DFT results

Crystal  Space group  System  Functional  Remark  Result
gallium mononitride  -  Mg-Fe pair (Mg_Ga–Fe_Ga), charge 0, Cs symmetry, local vibrational mode: the highest of 3, mainly a stretch of N-Mg, in a phonon gap  r2SCAN meta-GGA  -  fraction of the mode's kinetic energy on one N atom 2.11 Å from the defect Mg atom 0.57; mode kinetic energy fraction on the defect Mg 0.15; squared amplitude of the normalized mass-weighted eigenvector on a N atom close to the defect 0.11
indium monophosphide  -  vacancy-C pair (Va_P–C_P), charge +2, Cs symmetry, local vibrational mode: the highest of 3, mainly a stretch of In-C  r2SCAN meta-GGA  -  mode kinetic energy fraction on the defect C 0.95; fraction of the mode's kinetic energy on one In atom 2.16 Å from the defect C atom 0.03; angle of the mode eigenvector to a ⟨100⟩ axis at the defect's carbon atom 23 deg
gallium monoarsenide  -  Si-Cu pair (Si_Ga–Cu_Ga), charge -1, Cs symmetry, local vibrational mode: the 3rd highest of 3  r2SCAN meta-GGA  -  mode kinetic energy fraction on the defect Si 0.81; KE(As)/KE(mode) for As at 2.41 Å from defect Si (higher ratio of 2 such atoms) 0.08; proportion of the vibrational mode's kinetic energy carried by an As neighbour 2.41 Å away from the Si of the defect (lesser share of 2 such neighbours) 0.07; angle of the mode eigenvector to a ⟨110⟩ axis at the defect's silicon atom 1 deg
zinc-blende GaP  F-43m  N on P's site next to interstitial H, charge -1, C2v symmetry, local vibrational mode: the 3rd highest of 6, a bend or wag of H across its bonds to Ga and Ga  r2SCAN meta-GGA  the cell may be too small  mode kinetic energy fraction on the defect H 0.96; angle of the mode eigenvector to a ⟨110⟩ axis at the defect's hydrogen atom 0 deg
4H-carborundum  P63mc  O-P pair (O_i–P_Si), 4H polytype, charge -1, Cs symmetry, local vibrational mode: the 4th highest of 5, mostly of atoms other than the defect's O and P, in a phonon gap  r2SCAN meta-GGA  -  squared amplitude of the normalised mass-weighted eigenvector on a C atom 1.88 Å from the defect P, larger of 2 such values 0.42; mode kinetic energy fraction on the defect P 0.08; fraction of the mode's kinetic energy on a C atom 1.88 Å from the defect's P atom (smaller fraction of 2 such atoms) 0.07; mode kinetic energy fraction on the larger contributor of 2 nearby C atoms 0.07; fraction of the mode's kinetic energy on a Si atom 1.80 Å from the defect's O atom 0.04; fraction of the mode's kinetic energy on a nearby C atom (smaller contribution of 2 such atoms) 0.03
ordered Hf0.5Zr0.5O2  Pc  H-La pair (H_i–La_Zr), polar orthorhombic phase, Hf and Zr in alternate (001) planes, charge -2, C1 symmetry, local vibrational mode: the 3rd highest of 3  r2SCAN meta-GGA  -  mode kinetic energy fraction on the defect H 0.93; fraction of the mode's kinetic energy on one O atom 2.21 Å from the defect H atom 0.03
2H-tungsten(IV) selenide  -  Ta-O pair (Ta_W–O_Se), 2H polytype, at the measured lattice, charge -1, Cs symmetry, local vibrational mode: the 4th highest of 4, mostly of atoms other than the defect's O, in a phonon gap  r2SCAN meta-GGA  -  fraction of the mode's kinetic energy on a Ta atom 2.08 Å from the defect's O atom 0.22; squared amplitude of the normalised mass-weighted eigenvector on a W atom 2.07 Å from the defect O, larger of 2 such values 0.20; fraction of the mode's kinetic energy on a W atom 2.07 Å from the defect's O atom (smaller fraction of 2 such atoms) 0.20; squared amplitude of the normalized mass-weighted eigenvector on a Se atom close to the defect 0.06